Computed values

monoclinic K2PtS2 (C2/m, no. 12), point defect Ga_Pt, 1 in 7 by LDA -> substitutional energy 1.06 eV
monoclinic Mg2Zn3Te5 (Cm, no. 8), point defect In_Zn (site 3 of 3), 1 in 9 by r2SCAN (remark: doubtful: it includes the strain energy of another functional's geometry) -> substitutional energy 1.07 eV
orthorhombic HfSn2SiO8 (Cmm2, no. 35), point defect Ge_Sn (site 1 of 2), 1 in 8 by PBE (remark: doubtful: it includes the strain energy of another functional's geometry) -> substitutional energy 0.21 eV
rhombohedral Mg2GeSiO6 (R3, no. 146), point defect Ga_Si, 1 in 4 by PET-OMat-S (machine-learned potential) -> substitutional energy 3.85 eV
monoclinic ZrAl3 (C2/m, no. 12), point defect Ta_Zr, 1 in 8 by PBEsol -> substitutional energy 1.11 eV
tetragonal PdPb2 (I4/mcm, no. 140), point defect Ga_Pb, 1 in 16 by PBE -> substitutional energy -0.02 eV
MgZnW2O8 (P2), F substituting for O (site 2 of 4), 1 in 16 by PBEsol (remark: doubtful: it includes the strain energy of another functional's geometry) -> substitutional energy 0.67 eV
willemite-II Si3N4 (I-43d), Ga substituting for Si, 1 in 12 by PBEsol (remark: doubtful: it includes the strain energy of another functional's geometry) -> substitutional energy 3.17 eV
trigonal CdZn5O6 (P3m1, no. 156), point defect Ni_Zn (site 1 of 5), 1 in 15 by r2SCAN (remark: doubtful: it includes the strain energy of another functional's geometry) -> substitutional energy 2.01 eV
monoclinic Sc3In2N5 (C2/m, no. 12), point defect Cd_In, 1 in 6 by PBE -> substitutional energy 1.51 eV
Sc2InN3 (P-3m1), C substituting for N (next to 6 Sc), 1 in 12 by r2SCAN+rVV10 -> substitutional energy 4.15 eV
cubic Hf3N4 (I-43d), C substituting for N, 1 in 16 by PBE (remark: doubtful: it includes the strain energy of another functional's geometry) -> substitutional energy 3.32 eV
BaLaAuSi3 (Amm2), Bi substituting for Si (site 1 of 6), 1 in 12 by PET-OMat-S (machine-learned potential) -> substitutional energy 0.31 eV
Ti4GaAl3 (Pmmm), Nb substituting for Ti, 1 in 16 by PBE -> substitutional energy 0.18 eV
trigonal Al2GaP3 (P3m1, no. 156), point defect Pb_Al (site 2 of 2), 1 in 8 by SevenNet-0 (machine-learned potential) -> substitutional energy 2.44 eV
tetragonal Ge2SiN4 (I-42d, no. 122), point defect Sb_Ge, 1 in 8 by r2SCAN -> substitutional energy 3.63 eV